[r²SCAN+rVV10 shifted to the HSE06 gap] C9H8O4 in P-1: real part of the refractive index at 589 nm with the electric field 48° off the a axis = 1.64, n(589 nm) at 41° from the b axis = 1.67, n at 589 nm along the indicatrix axis 47° from the crystallographic c axis = 1.80